First-principles data

Al2 Ga3 In1 N6 [C222, orthorhombic] | PBEsol | longitudinal speed of sound in a polycrystal: 7.528 km/s | transverse speed of sound in a polycrystal: 4.190 km/s | elastic Debye temperature: 612.4 K
TiCo7 [P-6m2], -0.75% biaxial strain in the (0001) plane | PBEsol (remark: doubtful) | lattice constant a: 4.939 Å | lattice constant c: 4.035 Å | density: 8.969 g/cm³ | mean distance to the nearest neighbour: 2.432 Å | shortest distance from Co to its first shell of neighbours: 2.386 Å | longest distance from Co to its first shell of neighbours: 2.553 Å
La1 Pt2 Si2 [I4/mmm, tetragonal] | optB86b-vdW+U+SOC | density of states within about 0.2 eV of the Fermi level: 0.604 states/eV per atom
As4 Tb3 Zr1 [Cmmm, orthorhombic] | HSE06 | net moment: 2.25 μB per atom
Cu7 Fe1 [I4/mmm, tetragonal] | PBEsol | density of states within about 0.2 eV of the Fermi level: 0.595 states/eV per atom | spin polarisation near the Fermi level: -55.44 % | shear modulus (Hill average): 60.44 GPa | Young's modulus (Hill average): 161.8 GPa | elastic constant C11: 211.2 GPa | elastic constant C12: 144.9 GPa
Ca3 Cl2 Fe2 O4 [I4/mmm, tetragonal] | PET-OMat-S (machine-learned potential) | shear modulus (Hill average): 33.61 GPa | Young's modulus (Hill average): 86.49 GPa | elastic constant C11: 158.8 GPa | elastic constant C12: 94.09 GPa | elastic constant C13: 29.30 GPa | elastic constant C33: 69.99 GPa
Co1 Fe2 Sn1 [F-43m, cubic] | r2SCAN | density of states within about 0.2 eV of the Fermi level: 0.812 states/eV per atom | mean Fermi velocity: 3.247 10⁵ m/s | spin polarisation near the Fermi level: -57.62 % | largest spin moment on one atom: 2.921 μB
C4H6AuF6N2P [Pa-3, cubic], +2% uniaxial deformation along [110], cell otherwise fixed | rVV10 (remark: doubtful: the cells may differ in a second way, such as a distortion that only some of them made, so their differences needn't come from the stated change) | mean electron mass: 2.10 electron masses
cubic perovskite CsMgF3, starting from the Pm-3m structure | DSH | theoretical band gap: 12.18 eV
B6 Y1 [Pm-3m, cubic], +1% [111] uniaxial strain | PBEsol+SOC | density of states within about 0.2 eV of the Fermi level: 0.123 states/eV per atom
NaLaTl2I6 [R3] | PBEsol | lowest optical phonon at the zone centre (negative if imaginary): 22.99 cm⁻¹
Au2 Mg1 Y1 [Amm2, orthorhombic] | PBEsol | lowest optical phonon at the zone centre (negative if imaginary): 61.41 cm⁻¹